{"compound": "wurtzite GaN", "space_group": "P63mc", "system": "As on N's site next to B on Ga's site, in its lowest form at each charge", "method": "DD-r2SCAN", "remark": "not checked against measurements", "relaxation volume in charge state +1 with the Fermi level at the valence band maximum [Å³]": 5.1, "V_rel (q = +1, E_F = CBM) [Å³]": 11.1, "strain derivative of the defect formation energy, dE_f/dε, for biaxial tension in the (001) plane, q = +1, E_F at the VBM [meV/%]": -122, "strain derivative of the defect formation energy for uniaxial stress along [100] (tensile strain positive), charge state +1, E_F at the VBM, minimum over defect orientations [meV/%]": -49, "maximum strain derivative of the defect formation energy over orientations, uniaxial tension along [100], charge state +1, Fermi level at the VBM [meV/%]": -26}
{"compound": "zinc blende SiGe", "system": "Zn interstitial (Zn_i), chemically ordered alloy, most stable configuration on the diffusion path", "method": "DFT-r2SCAN", "remark": "not checked against measurements", "V_rel (q = 0) [Å³]": 13.2}
{"compound": "InP", "space_group": "F-43m, No. 216", "system": "Al substituting for In at the (111) coherent twin boundary, rotation twin, q = 0", "method": "r2SCAN (VASP)", "relaxation volume at a bulk-like site far from the fault plane [Å³]": -13.5}
{"compound": "diamond cubic Si", "space_group": "Fd-3m, No. 227", "system": "Au interstitial (Au_i), in the lowest-energy configuration along its migration path", "method": "DFT-HSE06", "remark": "the same calculation in r2SCAN missed its lab check", "relaxation volume in charge state +1 with the Fermi level at the valence band maximum [Å³]": 18.4, "V_rel (q = +1, E_F = CBM) [Å³]": 15.5}
{"compound": "Al", "space_group": "Fm-3m", "system": "Re on Al's site", "method": "RPBE", "remark": "the same calculation in PBEsol missed its lab check", "V_rel [Å³]": -9.3, "slope of the defect formation energy versus biaxial strain in the (111) plane (tensile positive) [meV/%]": 47, "∂E_form/∂ε for [100] uniaxial loading with free lateral relaxation, tensile strain positive [meV/%]": 13}
{"compound": "hafnon (HfSiO4)", "system": "F-vacancy pair (FO–VSi), most favourable atomic arrangement for each defect charge", "method": "DD-r2SCAN", "remark": "not checked against measurements", "relaxation volume in charge state -3 with the Fermi level at the valence band maximum [Å³]": 9.2, "V_rel (q = -3, E_F = CBM) [Å³]": -2.5, "strain derivative of the defect formation energy, dE_f/dε, for biaxial tension in the (001) plane, q = -3, E_F at the VBM [meV/%]": -125, "strain derivative of the defect formation energy for uniaxial stress along [100] (tensile strain positive), charge state -3, E_F at the VBM, minimum over defect orientations [meV/%]": -71, "maximum strain derivative of the defect formation energy over orientations, uniaxial tension along [100], charge state -3, Fermi level at the VBM [meV/%]": -47}
{"compound": "rock salt MgO", "system": "vacancy-vacancy pair (VMg–VMg), most favourable atomic arrangement for each defect charge", "method": "HSEsol", "remark": "not checked against measurements", "relaxation volume in charge state -2 with the Fermi level at the valence band maximum [Å³]": 6.5, "V_rel (q = -2, E_F = CBM) [Å³]": -13.8}
{"compound": "monoclinic HfO2", "system": "Si-vacancy pair (SiHf–VO), most favourable atomic arrangement for each defect charge", "method": "DD-r2SCAN", "remark": "not checked against measurements", "relaxation volume in charge state -1 with the Fermi level at the valence band maximum [Å³]": 4.9, "V_rel (q = -1, E_F = CBM) [Å³]": 3.6}
{"compound": "TiSi", "space_group": "Pnma, No. 62", "system": "off-center P on the Ti site", "method": "DFT-r2SCAN", "defect relaxation volume (192-site supercell) [Å³]": 5.0, "shortest defect–Si distance [angstrom]": 2.28, "P defect-atom offset from the site center, Δr [angstrom]": 0.92, "Bader charge of the P defect atom [e]": -1.32}
{"compound": "alpha-quartz SiO2", "space_group": "P3_221, No. 154", "system": "Na interstitial (Na_i), most favourable atomic arrangement for each defect charge", "method": "DFT-HSE06", "remark": "not checked against measurements", "relaxation volume in charge state +1 with the Fermi level at the valence band maximum [Å³]": 13.4, "V_rel (q = +1, E_F = CBM) [Å³]": 30.2, "strain derivative of the defect formation energy, dE_f/dε, for biaxial tension in the (001) plane, q = +1, E_F at the VBM [meV/%]": -72, "strain derivative of the defect formation energy for uniaxial stress along [100] (tensile strain positive), charge state +1, E_F at the VBM, minimum over defect orientations [meV/%]": -51, "maximum strain derivative of the defect formation energy over orientations, uniaxial tension along [100], charge state +1, Fermi level at the VBM [meV/%]": -2}
{"compound": "C54 TiSi2", "space_group": "Fddd", "system": "Sn on Si's site", "method": "RPBE", "remark": "not checked against measurements", "V_rel [Å³]": 11.2, "slope of the defect formation energy versus biaxial strain in the (001) plane (tensile positive) [meV/%]": -154, "∂E_form/∂ε for [100] uniaxial loading with free lateral relaxation, tensile strain positive [meV/%]": -73}
{"compound": "zinc blende SiC", "system": "Si-site Ni (NiSi), most favourable atomic arrangement for each defect charge", "method": "DFT-HSE06", "remark": "not checked against measurements", "V_rel (q = 0) [Å³]": 1.8, "dE_f/dε for biaxial strain in the (001) plane, tension positive, q = 0 [meV/%]": -35, "lowest slope of formation energy vs. tensile strain among defect orientations, uniaxial stress along [110], charge 0 [meV/%]": -42, "dE_f/dε for uniaxial stress ∥ [110] (ε > 0 in tension, q = 0, max. over orientations) [meV/%]": 5}
{"compound": "InGaZnO4", "space_group": "P2/m", "system": "interstitial Zn, with its cations ordered, in its lowest form at each charge", "method": "DD-r2SCAN", "remark": "the same atoms are lower as another defect; not checked against measurements", "relaxation volume in charge state +2 with the Fermi level at the valence band maximum [Å³]": 19.5, "V_rel (q = +2, E_F = CBM) [Å³]": 26.8, "strain derivative of the defect formation energy, dE_f/dε, for biaxial tension in the (001) plane, q = +2, E_F at the VBM [meV/%]": 179, "strain derivative of the defect formation energy under uniaxial tension along [100], charge state +2, Fermi level at the VBM [meV/%]": 7}
{"compound": "m-ZrO2", "system": "Zr-site Mg (MgZr), most favourable atomic arrangement for each defect charge", "method": "DFT-r2SCAN", "remark": "not checked against measurements", "relaxation volume in charge state -2 with the Fermi level at the valence band maximum [Å³]": 2.2, "V_rel (q = -2, E_F = CBM) [Å³]": 1.9, "strain derivative of the defect formation energy, dE_f/dε, for biaxial tension in the (001) plane, q = -2, E_F at the VBM [meV/%]": -47, "strain derivative of the defect formation energy under uniaxial tension along [100], charge state -2, Fermi level at the VBM [meV/%]": -82}
{"compound": "diamond-cubic Ge", "space_group": "Fd-3m", "system": "vacancy of Ge next to interstitial O, in its lowest form at each charge", "method": "DD-r2SCAN", "relaxation volume in charge state -2 with the Fermi level at the valence band maximum [Å³]": -7.7, "V_rel (q = -2, E_F = CBM) [Å³]": -23.2, "biaxial strain coefficient of the defect formation energy ((001) plane, tensile positive), lowest value over all orientations, charge state -2, Fermi energy at the valence-band edge [meV/%]": -3, "largest (most positive) strain derivative of the formation energy among defect orientations, (001) biaxial tension, charge state -2, Fermi level at the valence band maximum [meV/%]": 145, "strain derivative of the defect formation energy for uniaxial stress along [110] (tensile strain positive), charge state -2, E_F at the VBM, minimum over defect orientations [meV/%]": -4, "maximum strain derivative of the defect formation energy over orientations, uniaxial tension along [110], charge state -2, Fermi level at the VBM [meV/%]": 147}
{"compound": "bixbyite In2O3", "system": "In-site Ni (NiIn), most favourable atomic arrangement for each defect charge", "method": "DFT-HSE06", "remark": "not checked against measurements", "relaxation volume in charge state +1 with the Fermi level at the valence band maximum [Å³]": -12.6, "V_rel (q = +1, E_F = CBM) [Å³]": -6.6, "strain derivative of the defect formation energy, dE_f/dε, for biaxial tension in the (001) plane, q = +1, E_F at the VBM [meV/%]": 137, "strain derivative of the defect formation energy for uniaxial stress along [110] (tensile strain positive), charge state +1, E_F at the VBM, minimum over defect orientations [meV/%]": 28, "maximum strain derivative of the defect formation energy over orientations, uniaxial tension along [110], charge state +1, Fermi level at the VBM [meV/%]": 65}
{"compound": "Ir", "space_group": "Fm-3m, No. 225", "system": "Ir vacancy (VIr)", "method": "DFT-r2SCAN", "defect relaxation volume (108-site supercell) [Å³]": -5.3, "ΔS_f^vib (vibrational formation entropy) [k_B]": 2.7}
{"compound": "Cu2O", "space_group": "Pn-3m", "system": "vacancy of Cu, in its lowest form at each charge", "method": "DD-r2SCAN", "remark": "not checked against measurements", "relaxation volume in charge state -1 with the Fermi level at the valence band maximum [Å³]": -8.6, "V_rel (q = -1, E_F = CBM) [Å³]": -11.9, "strain derivative of the defect formation energy, dE_f/dε, for biaxial tension in the (001) plane, q = -1, E_F at the VBM [meV/%]": 17, "strain derivative of the defect formation energy for uniaxial stress along [110] (tensile strain positive), charge state -1, E_F at the VBM, minimum over defect orientations [meV/%]": 3, "maximum strain derivative of the defect formation energy over orientations, uniaxial tension along [110], charge state -1, Fermi level at the VBM [meV/%]": 7}
{"compound": "CoSi2", "space_group": "Fm-3m, No. 225", "system": "Ti interstitial (Ti_i)", "method": "DFT-r2SCAN", "defect relaxation volume (192-site supercell) [Å³]": 12.6, "shortest defect–Si distance [angstrom]": 2.48, "Bader charge of the Ti defect atom [e]": 1.29}
{"compound": "CuAl", "space_group": "C2/m, No. 12", "system": "H interstitial (H_i), angle between the a and c axes of 125°", "method": "DFT-r2SCAN", "defect relaxation volume (240-site supercell) [Å³]": 2.2, "shortest defect–Cu distance [angstrom]": 1.64, "Bader charge of the H defect atom [e]": -0.80}
{"compound": "beta-Ga2O3", "space_group": "C2/m", "system": "C on O's site next to N on O's site, in its lowest form at each charge", "method": "DD-r2SCAN", "remark": "not checked against measurements", "relaxation volume in charge state +3 with the Fermi level at the valence band maximum [Å³]": 9.4, "V_rel (q = +3, E_F = CBM) [Å³]": 31.0, "strain derivative of the defect formation energy, dE_f/dε, for biaxial tension in the (001) plane, q = +3, E_F at the VBM [meV/%]": -43, "strain derivative of the defect formation energy under uniaxial tension along [100], charge state +3, Fermi level at the VBM [meV/%]": 68}
{"compound": "beta-Si3N4", "space_group": "P6_3/m, No. 176", "system": "Si-site vanadium, most favourable atomic arrangement for each defect charge", "method": "DFT-HSE06", "remark": "not checked against measurements", "relaxation volume in charge state +1 with the Fermi level at the valence band maximum [Å³]": 3.7, "V_rel (q = +1, E_F = CBM) [Å³]": 5.9, "strain derivative of the defect formation energy, dE_f/dε, for biaxial tension in the (001) plane, q = +1, E_F at the VBM [meV/%]": -77, "strain derivative of the defect formation energy for uniaxial stress along [100] (tensile strain positive), charge state +1, E_F at the VBM, minimum over defect orientations [meV/%]": -36, "maximum strain derivative of the defect formation energy over orientations, uniaxial tension along [100], charge state +1, Fermi level at the VBM [meV/%]": -14}
{"compound": "MnP-type NiSi", "system": "Ni-site Ge (GeNi)", "method": "DFT-r2SCAN", "remark": "not checked against measurements", "V_rel [Å³]": 9.2, "slope of the defect formation energy versus biaxial strain in the (001) plane (tensile positive) [meV/%]": -175, "∂E_form/∂ε for [100] uniaxial loading with free lateral relaxation, tensile strain positive [meV/%]": 8}
{"compound": "hcp Ru", "space_group": "P6_3/mmc, No. 194", "system": "substitutional Sc dopant (ScRu)", "method": "DFT-r2SCAN", "remark": "the same calculation in PBEsol missed its lab check", "V_rel [Å³]": 4.9, "slope of the defect formation energy versus biaxial strain in the (001) plane (tensile positive) [meV/%]": -101, "∂E_form/∂ε for [100] uniaxial loading with free lateral relaxation, tensile strain positive [meV/%]": -37}
{"compound": "C", "space_group": "Fd-3m, No. 227", "system": "Na interstitial (Na_i), in the lowest-energy configuration along its migration path", "method": "DFT-HSE06", "remark": "the same calculation in r2SCAN missed its lab check", "relaxation volume in charge state +1 with the Fermi level at the valence band maximum [Å³]": 13.5, "V_rel (q = +1, E_F = CBM) [Å³]": 14.4}
{"compound": "wurtzite AlN", "space_group": "P63mc", "system": "Hf on Al's site next to a vacancy of Al, in its lowest form at each charge", "method": "DFT-HSE06", "remark": "not checked against measurements", "relaxation volume in charge state -2 with the Fermi level at the valence band maximum [Å³]": 10.3, "V_rel (q = -2, E_F = CBM) [Å³]": -3.7, "strain derivative of the defect formation energy, dE_f/dε, for biaxial tension in the (001) plane, q = -2, E_F at the VBM [meV/%]": -648, "strain derivative of the defect formation energy for uniaxial stress along [100] (tensile strain positive), charge state -2, E_F at the VBM, minimum over defect orientations [meV/%]": -250, "maximum strain derivative of the defect formation energy over orientations, uniaxial tension along [100], charge state -2, Fermi level at the VBM [meV/%]": -220}
{"compound": "W", "space_group": "Im-3m, No. 229", "system": "He_i diffusion, highest-energy TS for 3D migration, He neighbors: 3 W", "method": "DFT-r2SCAN", "remark": "rough, from a coarse k-mesh", "V_rel [Å³]": 5.8}
{"compound": "Mo3Al", "space_group": "Pm-3n, No. 223", "system": "Mo-site Mg (MgMo)", "method": "DFT-r2SCAN", "defect relaxation volume (216-site supercell) [Å³]": 3.3, "shortest defect–Mo distance [angstrom]": 2.56, "Bader charge of the Mg defect atom [e]": 1.57}
{"compound": "hexagonal La2O3", "system": "Al-F pair (AlLa–FO), most favourable atomic arrangement for each defect charge", "method": "DD-r2SCAN", "remark": "not checked against measurements", "relaxation volume in charge state +1 with the Fermi level at the valence band maximum [Å³]": -3.8, "V_rel (q = +1, E_F = CBM) [Å³]": -3.3, "strain derivative of the defect formation energy, dE_f/dε, for biaxial tension in the (001) plane, q = +1, E_F at the VBM [meV/%]": 234, "strain derivative of the defect formation energy for uniaxial stress along [100] (tensile strain positive), charge state +1, E_F at the VBM, minimum over defect orientations [meV/%]": 13, "maximum strain derivative of the defect formation energy over orientations, uniaxial tension along [100], charge state +1, Fermi level at the VBM [meV/%]": 61}